According to rev-vdW-DF2, the (110) surface plane of WTl2Cl4Br2 (space group C2/m, #12) (11.4 Å film) (remark: doubtful: it includes the strain energy of another functional's geometry) has a surface energy of 0.2 J/m².